1. AlZnNO (Pca21, no. 29): LDA+U directional harmonic mean hole mass ⟨1/mh*⟩⁻¹ 0.791 m_0
2. Rb2TiBr2Cl4 (I4/mmm): DFT-r2SCAN (remark: doubtful) directional harmonic mean hole mass ⟨1/mh*⟩⁻¹ 1.353 m_0
3. BaCs2I4 (C2/m, no. 12): LAK directional harmonic mean hole mass ⟨1/mh*⟩⁻¹ 1.001 m_0
4. CdBeSe2 (Pmn21, no. 31): DFT-r2SCAN (remark: doubtful) directional harmonic mean hole mass ⟨1/mh*⟩⁻¹ 0.759 m_0
5. MnLiNaBr2Cl2 (Pm, no. 6): HLE16 (remark: doubtful) directional harmonic mean hole mass ⟨1/mh*⟩⁻¹ 3.291 m_0
6. Ba3SrMg2S4Br4 (Amm2): DFT-r2SCAN (remark: doubtful) directional harmonic mean hole mass ⟨1/mh*⟩⁻¹ 0.804 m_0
7. GaAl2B3N6 (P31m, no. 157): DFT-PBEsol directional harmonic mean hole mass ⟨1/mh*⟩⁻¹ 0.839 m_0, isotropic shear modulus μ (Hill approximation) 142.0 GPa, polycrystalline Young's modulus (Hill) 358.3 GPa, maximum zone-centre vibrational frequency of the computational cell 1030 cm⁻¹, mixing energy relative to AlBN2 and GaBN2 in the P3m1 structure -1.647 meV per atom, Poisson's ratio νH in the Hill approximation 0.262
8. Sn5CdTeS5 (Cm, no. 8): DFT-r2SCAN directional harmonic mean hole mass ⟨1/mh*⟩⁻¹ 0.345 m_0